r2SCAN+rVV10 shifted to the HSE06 gap run on monoclinic AcSBr (space group P2_1/c) finished: absorption threshold for vertical transitions at α = 1 μm⁻¹ = 4.21 eV, computed offset of the absorption onset above the band gap = 0.09 eV, absorption threshold for vertical transitions at α = 10 μm⁻¹ = 4.67 eV, absorption coefficient at 589 nm from direct transitions = 0.00 per μm, photovoltaic efficiency limit of a 0.5 μm film from direct optical transitions = 0.0 %
r²SCAN run on monoclinic Ho2Si4CN6 (space group P2_1/c) finished: VB1–VB2 splitting = 0.00 eV
r²SCAN run on Sr2CaWO6 (space group I4/m) finished: m_n* parallel to the (001) plane = 1.4 m_0, effective electron mass in the c direction = 0.69 m_0
HSE run on RbKBeH4 (space group Cmcm) finished: computed smallest direct band-gap energy E_g,dir = 5.61 eV, computed fundamental gap including spin–orbit effects = 5.40 eV